Task: estimate the r2SCAN on r2SCAN+rVV10 geometries result for the reaction Si-C + HCl → Si-Cl + H-C of one molecule with one Si-C bond in organosilicate glass (SiCOH) with 25% of the bridging O atoms replaced by CH2 (Si32C16O48H32 supercell) (attack at the Si of one SiO2C2 unit, 1.86 Å bond taken as typical, leaving C attached to 2 H and 2 Si at 107°, 110° and 115° to this bond) (remark: the same calculation in r2SCAN+rVV10 missed its lab check on reaction energies; the glass is a bond-switching model).
Answer: energy of reaction from the separated gas molecule and glass, negative when energetically favored 0.53 eV

Task: estimate the PBE0-D3(BJ) on r2SCAN+rVV10 geometries result for the reaction As-As + H2O → As-OH + H-As of one molecule with one As-As bond in a-As2Se3 (lowest-lying among such bonds considered) (remark: the same calculation in r2SCAN+rVV10 missed its lab check on reaction energies; a learned potential made the glass).
Answer: energy of reaction from the separated gas molecule and glass, negative when energetically favored 0.36 eV

Q: What does optB88-vdW//rev-vdW-DF2 give for the reaction CH2CCH2* → CH2C* + CH2* on Si-terminated IrSi(011) (axes b < a < c) (remark: not checked against measurements)?
A: The Δ_rE for separately adsorbed species is 0.36 eV.

Q: What does optB88-vdW//r2SCAN+rVV10 give for the reaction Mo(CO)6 → Mo(CO)5* + CO at a full inhibitor layer of methanesulfonic acid (bound by MeSO3H + OH* → CH3SO3* + H2O; 3.6 per nm²) on a-Al2O3 slab with 7.2 surface OH per nm² (1.11 nm² surface unit cell) (remark: not checked against measurements; one patch of a glass that a learned potential made; the slab has a lower form)?
A: The energy of the adsorbed products relative to the separated reactants is 1.40 eV and the net reaction energy with reactants and products at infinite separation is 1.58 eV.

Task: estimate the rev-vdW-DF2 result for Al(acac)Cl* → AlCl* + acac* on the Al/Co-terminated CoAl(110) surface (acac: acetylacetonate) (remark: this method puts whole depositions too far uphill; the program warned about an electronic state).
Answer: Δ_rE for separately adsorbed species 0.51 eV

Task: estimate the RPBE//rev-vdW-DF2 result for the reaction WCp2* → W(cyclo[CCHCHCHCH])(Cp)* + H* on W(110) (remark: this method puts whole depositions too far uphill).
Answer: Δ_rE for separately adsorbed species -0.84 eV

Q: What does r2SCAN+rVV10 give for the reaction Zr(NMe2)4 → Zr(NMe2)3* + NMe2* (Zr(NMe2)4 = tetrakis(dimethylamido)zirconium) on bare Mo(110) (1.12 nm² cell) (remark: not checked against measurements)?
A: The energy of the adsorbed products relative to the separated reactants is -4.02 eV.

Q: What does rev-vdW-DF2 give for SiHF2(ads) → SiF2(ads) + H(ads) on Si-terminated RhSi(011) (MnP type, axes b < a < c) (remark: not checked against measurements)?
A: The Δ_rE for separately adsorbed species is -0.21 eV.

Task: estimate the RPBE//rev-vdW-DF2 result for the reaction cyclo[CH(SiCl)CHCHCHCH]* → (Cp)* + SiCl* on Co/Si-terminated CoSi2(110) (remark: not checked against measurements).
Answer: Δ_rE for separately adsorbed species -0.50 eV

Task: estimate the rev-vdW-DF2 result for H atom transfer from adsorbed CH3CHNCH3 to the Al-terminated θ-CuAl2(001) surface, leaving CH3CNCH3* (remark: not checked against measurements).
Answer: Δ_rE for separately adsorbed species 0.78 eV

Task: estimate the HSE06-D3(BJ)//r2SCAN+rVV10 result for the reaction Al(CH3)3(g) → Al(CH3)2* + CH3* (dissociative adsorption; Al(CH3)2 goes to the Al rest atom and CH3 to the Al adatom) at an adatom and the nearest rest atom (bare Al and bare Al) on clean (0001) face of AlN in the (2×2) aluminum-adatom phase (1.00 nm² surface cell) (remark: not checked against measurements).
Answer: reaction energy relative to the separated reactants -2.88 eV

Task: estimate the RPBE//rev-vdW-DF2 result for the reaction Ru(C6H6)(chd)* → Ru(C6H6)* + chd* on Ru/Si-terminated CsCl-type RuSi(110) (chd: 1,3-cyclohexadiene) (remark: this method puts whole depositions too far uphill).
Answer: Δ_rE for separately adsorbed species -1.32 eV

Q: What does r2SCAN on r2SCAN+rVV10 geometries give for the reaction Si-O + NH3 → Si-NH2 + H-O of one molecule with one Si-O bond in FSG (SiOF) with 7 at.% F (modeled as Si36F8O68) (one representative site, d(Si–O) = 1.62 Å, ∠Si–O–Si = 142°, attacked Si bound to 4 O, leaving O to 2 Si) (remark: the same calculation in r2SCAN+rVV10 missed its lab check on reaction energies; the glass is a bond-switching model)?
A: The energy of reaction from the separated gas molecule and glass, negative when energetically favored is 1.07 eV.

Q: What does r2SCAN+rVV10 give for the reaction O-H* + HfCp(NMe2)3 → O-Hf(C5H5)(NMe2)2* + HNMe2 (HfCp(NMe2)3 = (cyclopentadienyl)tris(dimethylamido)hafnium) at a full inhibitor layer of butyl(dimethylamino)dimethylsilane (bound by SiMe2(nBu)(NMe2) + H* → SiC6H15* + C2H7N; 2.1 per nm²) on amorphous SiO2 with 4.1 OH per nm² (1.45 nm² cell) (remark: not checked against measurements; one patch of a glass that a learned potential made; the separated products may be too high; the slab has a lower form)?
A: The net reaction energy with reactants and products at infinite separation is -0.67 eV.

Q: What does optB88-vdW//rev-vdW-DF2 give for the surface reaction Ir(CH2CHCH2)_ads → Ir(CH2CCH2)_ads + H_ads on single-crystal Ir(111) (remark: this method puts whole depositions too far uphill)?
A: The Δ_rE for separately adsorbed species is 0.42 eV.

Task: estimate the r2SCAN+rVV10//rev-vdW-DF2 result for the reaction Al(EtCp)Cl2* → Al(EtCp)Cl* + Cl* on Al/Ni-terminated NiAl(110) (remark: this method puts whole depositions too far uphill).
Answer: Δ_rE for separately adsorbed species 0.06 eV